1. MFM capacitor at 0 V (ferroelectric: tetragonal P4mm PbZr₀.₅Ti₀.₅O₃ (001), both electrodes: Ag (001)), 16 cation planes thick, ending in (Zr,Ti)O2 below and PbO above, ordered alloy, fcc Ag strained to fit the film, single domain, polarized away from the top interface, at the interface that the polarization points toward: r²SCAN+rVV10 (remark: not checked against measurements; an interface reacted) surface density of contacts between the film's Ti and the electrode's Ag 12.6 per nm², min. contact length (film Ti to electrode Ag) 3.13 Å, mean interfacial bond length between film Ti and electrode Ag 3.13 Å, surface density of contacts between the film's Zr and the electrode's Ag 12.6 per nm², min. contact length (film Zr to electrode Ag) 3.13 Å, mean interfacial bond length between film Zr and electrode Ag 3.13 Å